DFT results

crystal, case, theory, remark, result
interstitial hydrogen in low-density amorphous InGaZnO4 (5.53 g/cm³), realization no. 7 of the 168-atom cell, r2SCAN + transition-state theory, "a learned potential made the glass; the activation energy is too high, to judge by measurements", "log10(D [cm²/s]) (q = +1, T = 100 °C) -16.3; log10(D [cm²/s]) (q = +1, T = 200 °C) -13.1; log10(D [cm²/s]) (q = +1, T = 300 °C) -11.1; log10(D [cm²/s]) (q = +1, T = 400 °C) -9.6"
P-doped Σ9 (221)[1-10] symmetric tilt grain boundary of fcc Cu, "solute swapped for a Cu atom 0.5 Å from the plane of the boundary, one per 0.77 nm² of boundary area", r2SCAN, this method missed its lab check, impurity segregation energy with respect to the substitutional position in bulk Cu (negative = attractive) -0.61 eV